Calculated properties

hybrid DFT (HSE06) run on HfO2 (space group Pca21), C-on-O substitution adjacent to a Mg-on-Hf substitution, energetically preferred configuration in each charge state (remark: not checked against measurements) finished: formation enthalpy change ΔHf of the defect (q = +4, EF = E_VBM) at -1.5% hydrostatic volumetric strain = 124 meV, formation enthalpy change ΔHf of the defect (q = +4, EF = E_VBM) at +1.5% hydrostatic volumetric strain = -158 meV, formation energy at -2% (001) biaxial strain relative to the unstrained crystal, charge state +4, Fermi level at the valence band maximum = 349 meV, formation energy at +2% (001) biaxial strain relative to the unstrained crystal, charge state +4, Fermi level at the valence band maximum = -447 meV, ΔEf (q = +4, EF = E_VBM) at -1% strain under uniaxial stress along [100] = 102 meV, ΔEf (q = +4, EF = E_VBM) at +1% strain under uniaxial stress along [100] = -116 meV
hybrid DFT (HSE06) run on diamond cubic Si (space group Fd-3m), Mg on Si's site, in its lowest form at each charge finished: formation enthalpy change ΔHf of the defect (q = -1, EF = E_VBM) at -1.5% hydrostatic volumetric strain = 102 meV, formation enthalpy change ΔHf of the defect (q = -1, EF = E_VBM) at +1.5% hydrostatic volumetric strain = -103 meV, formation energy relative to the unstrained crystal at -2% biaxial strain in the (001) plane, most stable orientation, defect charge -1, Fermi energy at the valence band edge = 6 meV, formation energy relative to the unstrained crystal at +2% biaxial strain in the (001) plane, most stable orientation, defect charge -1, Fermi energy at the valence band edge = -389 meV, ΔE_form (-1% strain, uniaxial stress ∥ [110], q = -1, EF at VBM, most stable orientation) = -72 meV, ΔE_form (+1% strain, uniaxial stress ∥ [110], q = -1, EF at VBM, most stable orientation) = -106 meV
hybrid DFT (HSE06) run on AlN, C-on-N substitution adjacent to an Al vacancy defect, energetically preferred configuration in each charge state (remark: the pair may not be bound; not checked against measurements) finished: formation enthalpy change ΔHf of the defect (q = -3, EF = E_VBM) at -1.5% hydrostatic volumetric strain = 180 meV, formation enthalpy change ΔHf of the defect (q = -3, EF = E_VBM) at +1.5% hydrostatic volumetric strain = -196 meV, formation energy at -2% (001) biaxial strain relative to the unstrained crystal, charge state -3, Fermi level at the valence band maximum = 954 meV, formation energy at +2% (001) biaxial strain relative to the unstrained crystal, charge state -3, Fermi level at the valence band maximum = -1132 meV, ΔE_form (-1% strain, uniaxial stress ∥ [100], q = -3, EF at VBM, most stable orientation) = 176 meV, ΔE_form (+1% strain, uniaxial stress ∥ [100], q = -3, EF at VBM, most stable orientation) = -235 meV
hybrid DFT (HSE06) run on 3C-SiC (space group F-43m), Cr on Si's site, in its lowest form at each charge (remark: not checked against measurements) finished: formation enthalpy change ΔHf of the defect (q = +1, EF = E_VBM) at -1.5% hydrostatic volumetric strain = 21 meV, formation enthalpy change ΔHf of the defect (q = +1, EF = E_VBM) at +1.5% hydrostatic volumetric strain = -20 meV, formation energy relative to the unstrained crystal at -2% biaxial strain in the (001) plane, most stable orientation, defect charge +1, Fermi energy at the valence band edge = 64 meV, ΔE_form (-1% strain, uniaxial stress ∥ [110], q = +1, EF at VBM, most stable orientation) = 65 meV, ΔE_form (+1% strain, uniaxial stress ∥ [110], q = +1, EF at VBM, most stable orientation) = 22 meV
hybrid DFT (HSE06) run on GaN, Sb-on-Ga substitution, energetically preferred configuration in each charge state (remark: not checked against measurements) finished: formation energy relative to the unstrained crystal at -1.5% hydrostatic volume strain, defect charge 0 = 213 meV, formation energy relative to the unstrained crystal at +1.5% hydrostatic volume strain, defect charge 0 = -209 meV, formation enthalpy change of the defect in charge state 0 with -2% equibiaxial strain in the (001) plane = 244 meV, formation enthalpy change of the defect in charge state 0 with +2% equibiaxial strain in the (001) plane = -267 meV, change in defect formation energy at -1% strain under uniaxial stress along [100], charge state 0 = 41 meV, change in defect formation energy at +1% strain under uniaxial stress along [100], charge state 0 = -46 meV
hybrid DFT (HSE06) run on θ-Al2O3 (space group C2/m), Ga on Al's site, in its lowest form at each charge (remark: not checked against measurements) finished: formation energy relative to the unstrained crystal at -1.5% hydrostatic volume strain, defect charge 0 = 47 meV, formation energy relative to the unstrained crystal at +1.5% hydrostatic volume strain, defect charge 0 = -46 meV, formation enthalpy change of the defect in charge state 0 with -2% equibiaxial strain in the (001) plane = 81 meV, formation enthalpy change of the defect in charge state 0 with +2% equibiaxial strain in the (001) plane = -86 meV, change in defect formation energy at -1% strain under uniaxial stress along [100], charge state 0 = 11 meV, change in defect formation energy at +1% strain under uniaxial stress along [100], charge state 0 = -11 meV